DFT results

| compound | symmetry | method | remark | result |
|---|---|---|---|---|
| ZnCo$_4$Se$_8$ | F-43m, #216 | r²SCAN | - | plasma frequency 2.26 eV; rms Fermi velocity 2.36 ×10⁵ m/s; resistivity times mean free path 24.1 ×10⁻¹⁶ Ω m² |
| W$_2$Ga$_3$Al$_4$ | C2/m, #12 | r²SCAN | - | permittivity at 633 nm (ε1) 15; permittivity at 633 nm (ε2) 20 |
| Zr$_2$Rh$_3$Sn$_2$ | R3m, #160 | r²SCAN | - | log moment slope with log volume 0.34; hydrostatic bulk modulus 162 GPa |
| CaMg$_2$PtAl$_3$Ge$_2$ | Amm2, #38 | r²SCAN | - | states at Fermi level with spin-orbit coupling 0.25 per eV per atom |
| Y$_2$Ir$_4$GaSn$_3$ | P-4m2, #115 | r²SCAN | - | unscreened plasma energy of free electrons 3.76 eV; least unscreened plasma energy over polarisations 2.88 eV; lowest plasmon 16.98 eV; sunlight absorbed by an opaque piece 44 %; daylight through a 10 nm film 28 %; width of hyperbolic range 0.00 eV |
| KY(CO$_3$)$_2$ | C2/c, #15 | r²SCAN shifted to the HSE06 gap | - | refractive index at 589 nm (at 25° from c) 1.56; refractive index at 589 nm (at 45° from a) 1.69; refractive index at 589 nm (along b) 1.69 |
| LaRu$_4$Bi$_{12}$ | Im-3, #204 | r²SCAN+rVV10 | metallic, and in good metals electrons carry most of the heat | bulk over shear modulus 2.17; longitudinal sound speed 3.56 km/s; transverse sound speed 1.90 km/s; mean sound speed 2.12 km/s; Debye temperature 212 K; minimum lattice thermal conductivity 0.46 W/(m K) |
| Cs2CaPuI6 | Fm-3m | HSE06 | - | calculated least direct gap 1.61 eV |
| RbMgMnCl5 | C2/c | r²SCAN+U+rVV10 | - | mean Bader charge (Rb) 0.87 e; mean Bader charge (Mg) 1.75 e; mean Bader charge (Mn) 1.42 e; mean Bader charge (Cl) -0.81 e |
| CaYGaGe | Amm2 | r²SCAN | - | field gradient Vzz (Ga) 5.96 ×10²¹ V/m²; field gradient's asymmetry (Ga) 0.71; quadrupole coupling size (Ga) 24.7 MHz; highest NQR line (Ga) 13.3 MHz; field gradient Vzz (Ge) -5.52 ×10²¹ V/m²; field gradient's asymmetry (Ge) 0.12 |
| Y$_5$Sc$_5$Sn$_6$ | Amm2, #38 | r²SCAN | - | volume 26 Å³/atom |
| Hf$_2$ZrS$_6$ | C2/m, #12 | r²SCAN+rVV10 | - | mean Bader charge (Hf) 2.25 e; mean Bader charge (Zr) 2.20 e; mean Bader charge (S) -1.11 e |
| Y$_3$NbAl$_8$ | R3m, #160 | r²SCAN | - | permittivity at 633 nm (ε1) 3.3; permittivity at 633 nm (ε2) 30 |
| CoBr3 | C2/m | r²SCAN+U+rVV10 | - | calculated whole band gap of the insulating spin 2.14 eV |
| PmTbIn$_2$Te$_4$ | P2/m, #10 | r²SCAN+rVV10 | - | states at the Fermi level 0.026 per eV per atom |
| MnNiAs | Pnma, #62 | r²SCAN | - | elastic constant (C11) 177 GPa; elastic constant (C12) 80.6 GPa; elastic constant (C13) 85.3 GPa; elastic constant (C22) 184 GPa; elastic constant (C23) 113 GPa; elastic constant (C33) 220 GPa |
| SrNiIn | C2/m, #12 | r²SCAN | - | volume 25 Å³/atom |
| VSi2O6 | Pbca | r²SCAN+U | - | electrons per atom (filled shells, V 3d) 2.9; band centre from the valence band top (filled shells, V 3d) -3.71 eV; electrons per atom (filled shells, Si 3p) 0.9; band centre from the valence band top (filled shells, Si 3p) -5.84 eV; electrons per atom (filled shells, O 2p) 5.1; band centre from the valence band top (filled shells, O 2p) -4.08 eV |
| Si2Te | Cmcm | r²SCAN+rVV10 | - | states at the Fermi level per eV per atom of its element (Si 3p) 0.044; states at the Fermi level per eV per atom of its element (Te 5s) 0.004; states at the Fermi level per eV per atom of its element (Te 5p) 0.091 |
| SrCu$_3$S$_3$ | P6$_3$/m, #176 | r²SCAN | - | interband ε2 (3 eV) 0.81; interband ε2 (5 eV) 7.8 |
| PuNiAs | P63/mmc | r²SCAN | - | colour CIELAB (L*) 72; colour CIELAB (a*) 3; colour CIELAB (b*) 1; colour CIELAB (C*) 4 |
| FeCoIrZn | F-43m, #216 | r²SCAN | - | wavelength (dip in reflectance) 460 nm; reflectance (dip in reflectance) 57 % |
| Y$_3$CoGa$_3$Sn$_2$ | P-62m, #189 | r²SCAN | - | elastic constant (C11) 105 GPa; elastic constant (C12) 51.4 GPa; elastic constant (C13) 43.6 GPa; elastic constant (C33) 156 GPa; elastic constant (C44) 65.8 GPa |
| Ca$_2$CoNbO$_6$ | P2$_1$/m, #11 | r²SCAN+U | - | energy above hull 39 meV/atom; density 4.69 g/cm³ |
| Sc$_5$Pt$_6$Al | Immm, #71 | r²SCAN | - | mean Bader charge (Sc) 1.68 e; mean Bader charge (Pt) -1.71 e; mean Bader charge (Al) 1.82 e |
| Mg2Pd21P6 | Fm-3m | r²SCAN | - | mean Bader basin volume (Mg) 6.5 Å³; mean Bader basin volume (Pd) 16.6 Å³; mean Bader basin volume (P) 11.7 Å³ |
| ZrS$_4$Cl$_6$ | P-1, #2 | r²SCAN+rVV10 shifted to the HSE06 gap | - | refractive index at long wavelengths 2.31; electronic permittivity 5.34; refractive index at 589 nm 2.70; birefringence at long wavelengths 0.553; birefringence at 589 nm 0.843; onset of direct absorption at 1 per μm 2.23 eV |
| YCoFeO$_5$ | P2$_1$/c, #14 | r²SCAN+U | - | electrons per atom (filled shells, Y 4d) 1.1; band centre from the valence band top (filled shells, Y 4d) -3.54 eV; electrons per atom (filled shells, Co 3d) 6.9; band centre from the valence band top (filled shells, Co 3d) -4.06 eV; electrons per atom (filled shells, Fe 3d) 5.7; band centre from the valence band top (filled shells, Fe 3d) -5.88 eV |
| Ba$_3$Pb$_2$TeO$_9$ | P-1, #2 | r²SCAN | - | mean Bader charge (Ba) 1.61 e; mean Bader charge (Pb) 1.76 e; mean Bader charge (Te) 3.34 e; mean Bader charge (O) -1.30 e |
| CsK3Na8 | P3m1 | r²SCAN | - | mean Bader basin volume (Cs) 57.9 Å³; mean Bader basin volume (K) 36.0 Å³; mean Bader basin volume (Na) 51.0 Å³ |
| LiCmTi$_2$O$_6$ | Pmc2$_1$, #26 | r²SCAN | - | electron mass (along b) 3.2 m_e; electron mass (along c) 3.4 m_e; electron mass (along a) 5.4 m_e |
| TaCrAl | Amm2, #38 | r²SCAN | - | formation energy -0.2 eV/atom |